First-principles data

formula & symmetry & method & remark & energy difference ΔE with respect to the P4/nmm ordered configuration [meV atom⁻¹] \\
\hline
AsIn2P & Imm2, #44 & HSE06 & doubtful: it includes the strain energy of another functional's geometry & 2.650 \\